{"formula": "pair of neutral Ne and La atoms in vacuum", "case": "lowest state found, E_int/Vnn, with Vnn the nuclear repulsion energy", "xc": "scalar-relativistic r²SCAN", "remark": "not checked against measurements", "φ(r = 0.5 Å)": 0.0639, "φ(r = 0.6 Å)": 0.0449, "φ(r = 0.7 Å)": 0.0320, "φ(r = 0.8 Å)": 0.0221}